compound, symmetry, case, theory, remark, result
gaseous HfF4(OMe2), -, -, PBE0-D3(BJ), -, "shortest Hf-F bond in the coordination sphere of the central atom 1.899 angstrom; d_max(Hf-F), center to ligand 1.910 angstrom; interatomic distance between the central hafnium atom and the oxygen atom of the ligand 2.342 angstrom; q_IAO of the central Hf 1.92 e; Bader charge of the central Hf atom 2.83 e"
the gas-phase protolysis Pt(CH3)2(cod) + CH3OH → Pt(CH3O)(CH3)(cod) + CH4, -, "cod: 1,5-cyclooctadiene", PBE0-D3(BJ)//ωB97X-D3(BJ), the same calculation in ωB97M-V missed its lab check on transition metals' reaction enthalpies, ΔHr(T = 298 K) -26.9 kJ mol⁻¹
Ir(111) (clean surface), -, "Ir atom (bonded to 6 C, and to 3 Ir of the surface) of intact adsorbed (1,3-cyclohexadiene)(methylcyclopentadienyl)iridium, coverage 0.98 per nm²", RPBE ΔSCF on r²SCAN+rVV10 geometries, "its lab check passed, but had no case like this; partly dissociated, with a bond stretched by over 18%; less sure for a transition metal in a compound", "binding energy of the Ir 4f7/2 photoemission line (zero at the Fermi level, calibrated using one measured line) 61.20 eV; ΔBE(Ir 4f7/2) vs. the substrate peak 0.39 eV"
bare Pt(111) slab, -, "reaction Hf(NEtMe)4 → Hf(NEtMe)3* + NEtMe* (Hf(NEtMe)4 = tetrakis(ethylmethylamido)hafnium), 1.07 nm² cell", rev-vdW-DF2//r²SCAN+rVV10, r2SCAN+rVV10 missed its lab check on barriers; crowded by its periodic images; its electronic state is in doubt; the saddle may be that of another motion, "reaction barrier from the adsorbed state 0.65 eV; transition-state level, with the zero of energy at the separated reactants -2.76 eV"
the gas-phase dissociative ionization e⁻ + OsO2Cl → OsOCl + O⁺ + 2 e⁻, -, -, ωB97M-V//ωB97X-D3(BJ), "not checked against measurements; includes a large, rough spin-orbit shift", thermodynamic energy threshold E_thr at 0 K 19.53 eV
gaseous InMe(NEtMe)⁻, -, "singlet, anion of: (ethylmethylamido)(methyl)indium", ωB97X-D3(BJ), -, zero-point vibrational energy 3.878 eV
clean C54-TiSi2(001) slab, -, "surface Ti atom (bonded to 8 Si, and to O of the adsorbate; level with the adsorbate-free surface's top heavy atom) beside intact adsorbed iPrOH, coverage 0.64 per nm²", PBEsol ΔSCF on r²SCAN+rVV10 geometries, "its lab check passed, but had no case like this; the thin slab distorts; the surface is metastable, as it has a lower form; its calibration, in a metal, may not carry over", "binding energy of the Ti 2p3/2 photoemission line (zero at the Fermi level, calibrated using one measured line) 454.03 eV"
gas-phase ion-pair formation e⁻ + CuCl(PMe3) → Cu(PMe3)⁺ + Cl⁻ + e⁻, -, -, ωB97M-V//ωB97X-D3(BJ), not checked against measurements, thermodynamic energy threshold E_thr at 0 K 6.63 eV
bare TiN(100) slab, -, "bis(ethylcyclopentadienyl)ruthenium adsorbed on a full inhibitor layer of butanethiol (bound by BuSH → C4H9S* + ½ H2; 5.6 per nm²), less one molecule per cell,, 1.78 nm² cell", r²SCAN+rVV10, the reference layer relaxed to a lower form, shortest H···H distance between the molecule and an inhibitor 2.20 angstrom; vertical distance of the precursor's Ru above the undisturbed layer's highest heavy atom 2.5 angstrom; net molecular charge in the adsorbed state (Bader partitioning) 0.01 e
indium gallium zinc oxide, P2/m, "complex of substitutional Al on the Ga site and a missing O atom, Ga and Zn ordered in rows, charge +2, C1 symmetry, local vibrational mode: the highest of 4, mainly a stretch of O-Al", r²SCAN, the structure may be metastable in r2SCAN, fraction of the mode's kinetic energy on one O atom 1.73 Å from the defect Al atom 0.57; mode kinetic energy fraction on the defect Al 0.35; fraction of the mode's kinetic energy on one O atom 1.76 Å from the defect Al atom 0.02
wurtzite AlN doped with 33.3% Dy on the cation sites, -, "stress-free, one quasi-random Al32Dy16N48 cell", r²SCAN+rVV10, -, average AIM (Bader) charge of Al 2.48 e; average AIM (Bader) charge of Dy 1.86 e; average AIM (Bader) charge of N -2.28 e
α-Al2O3, R-3c, "vacancy of Al, charge +3, spin 2, about C1 symmetry, nucleus: O with 1 O at 1.49 Å and 2 Al at 2.08 to 2.15 Å, 2.67 Å from the atom with the most spin", HSE06, "a lower, rearranged state exists; the state is in doubt; the ground state is unsure", ¹⁷O A-tensor eigenvalue of smallest magnitude -1.53 MHz; intermediate-magnitude principal value of the ¹⁷O hyperfine tensor -5.30 MHz; oxygen-17 hyperfine interaction tensor eigenvalue farthest from zero -8.27 MHz; core contribution to the ¹⁷O Fermi contact term 2.89 MHz
free-standing (101) slab of polar orthorhombic (Pca21) HfO2 with 8 cation layers, -, "polar axis c, with 4 H2O taken up on each face per 36 Å² cell", one-shot HSE06 on r²SCAN+rVV10 orbitals and geometries, not checked against measurements, "polymorph energy of the bulk from which the slab was cut, measured from the monoclinic (P21/c) bulk 71.9 meV per cation"
a shorted capacitor of wurtzite Al0.67Sc0.33N (0001) between SrO-ended SrNbO3(001) electrodes, -, "8 cation planes thick, ordered alloy with zigzag chains of the rarer cation, cubic perovskite SrNbO3 strained to fit the film, abrupt single-domain model", RPBE on r²SCAN+rVV10 geometries, "the same calculation in r2SCAN+rVV10 missed its lab check; an electrode reconstructed; carriers spilled into the film in r2SCAN+rVV10, so barriers and fields reflect a pinned band edge, not the interface; includes any change in the interface's bonding", ferroelectric modulation of the electron barrier height (polarisation away from minus towards the electrode) 2.15 eV
short-circuited MoSi2(110)/wurtzite AlN(0001)/MoSi2(110) capacitor, -, "8 cation planes thick, tetragonal MoSi2 strained to fit the film, abrupt single-domain model, planes counted from the interface that the polarization points away from", r²SCAN+rVV10, not checked against measurements; an electrode reconstructed, cation–anion polar displacement along the film normal in cation plane 7 0.59 angstrom; cation–anion polar displacement along the film normal in cation plane 8 0.62 angstrom
isolated slab with 8 metal-atom layers built from bulk antipolar Pbca ZrO2 in the (100) orientation, -, "indexed on a 10.1 × 5.3 × 5.1 Å cell, bare", r²SCAN+rVV10, the same calculation in HSE06 missed its lab check; the k-mesh can miss a band edge, mean bulk-based ionization potential (IP) of the top and bottom surfaces 7.75 eV
amorphous SiO2 surface with 4.1 fluorine atoms per square nanometer, -, "etch step (*O)SiF3 + CF4(g) → *OCF3 + SiF4(g) (CF4 breaking the last Si-O back bond; once the site has reacted with 1 HF), at the Si that starts bonded to F at 1.56, F at 1.57, F at 1.57 and O at 1.61 Å, whose 1.61 Å bond breaks, 1.45 nm² cell", HSE06-D3(BJ)//r²SCAN+rVV10, "r2SCAN+rVV10 missed its lab check on barriers; one patch of a glass that a learned potential made; one site of one small amorphous model; the surface is metastable, as it has a lower form", "activation energy Ea with respect to the adsorbed reactant state 3.31 eV; transition-state energy minus the sum of the isolated reactant energies 3.21 eV; reverse activation barrier with respect to the adsorbed final state 3.37 eV; maximum energy increase from any state to any later state along the reaction path, counting desorption 3.31 eV"
isolated neutral He–Rh atom pair, -, "lowest electronic state found, relative to the separate atoms", scalar-relativistic ωB97M-V, not checked against measurements, interaction energy at a separation of 0.7 Å 65.58 eV; interaction energy at a separation of 0.8 Å 39.23 eV; interaction energy at a separation of 0.9 Å 23.65 eV; interaction energy at a separation of 1 Å 14.17 eV; interaction energy at a separation of 1.1 Å 8.371 eV; interaction energy at a separation of 1.2 Å 4.852 eV
ZrO2 (polar orthorhombic Pca2₁) doped with Zn on 6.25% of the cation sublattice and charge-balanced by vacancies on 3.12% of O sites, -, "stress-free, one quasi-random Zr30Zn2O62 cell, uniform polarization reversal with the polar and spacer layers swapping roles", HSE06 on r²SCAN+rVV10 geometries, not checked against measurements, ferroelectric switching energy barrier 26.4 meV per formula unit
Nb5B6, Cmmm, -, rev-vdW-DF2, not checked against measurements, formation enthalpy -0.80 eV atom⁻¹
TS2 for Ge–Si cleavage in Ge(SiH3)(OH)2-SiH3 (SiGe cluster model) by F⁻ in water, -, "3 further explicit waters, etchant at 1 mol/L, associative path; at this point: Ge-Si breaks", ωB97M-V/SMD//B3LYP-D4, -, Ge-Si WBO (bond to leaving group) 0.08; intrinsic atomic orbital partial charge on the central germanium atom 1.35 e; IAO partial charge of the leaving silicon atom -0.29 e
gas-phase ion-pair formation e⁻ + SiMe2(OH)2 → SiMe2(OH)⁺ + OH⁻ + e⁻, -, -, PBE0-D3(BJ)//ωB97X-D3(BJ), not checked against measurements, thermodynamic energy threshold E_thr at 0 K 10.13 eV
a-GaZnO (Ga:Zn = 5:1), -, "O atom (bonded to 2 Ga and 1 Zn; 2.80 Å from the defect) at interstitial H (charge +1; as a hydroxyl; nearest metals Ga at 2.5 Å, Ga at 2.5 Å, Zn at 2.6 Å, Zn at 2.9 Å and Ga at 3.1 Å)", LAK on r²SCAN geometries, such values missed their lab check; a learned potential made the glass, C_Q(¹⁷O) 5.00 MHz
initial complex formed between SiHCl3 and (CH3)2NNH2 in the gas phase before protolytic cleavage to SiHCl2NHN(CH3)2 and HCl, -, singlet, r²SCAN-D4//ωB97X-D3(BJ), not checked against measurements, relative enthalpy at 298 K (vs. separated reactants) -25.3 kJ mol⁻¹